Simulation summary

- beta-Ga$_2$O$_3$, $\mathrm{Fe_{Ga}}$–$\mathrm{H_{i}}$ complex, charge +1, spin 5/2, on the Ga site with 6 O at a mean 2.00 Å, about Cs symmetry, nucleus: O with 3 Ga at 1.86 to 2.08 Å and 1 Fe at 2.13 Å, 2.13 Å from the atom with the most spin, mean of 2 alike: r2SCAN on HSE06 geometries ¹⁷O C$_Q$ -2.55 MHz, site spin magnetisation (Voronoi-cell integration) 0.078 electrons
- amorphous InGaZnO_x (In/Ga/Zn molar ratio 4/2/3), In atom (neighbours O at 2.09, 2.19, 2.22 and 2.29 Å; H at 1.74 Å; nearest metal Zn at 2.92 Å; 1.74 Å from the defect) at interstitial H (charge -1; as H on metal; nearest metals In at 1.7 Å, In at 2.4 Å, In at 3.1 Å, Zn at 3.3 Å and Zn at 3.6 Å): HSE06 on r2SCAN geometries (remark: such values missed their lab check, which had only other elements; a learned potential made the glass; usually not the lowest form at this charge) ¹¹⁵In quadrupolar coupling constant C_Q -382 MHz, EFG asymmetry parameter η 0.42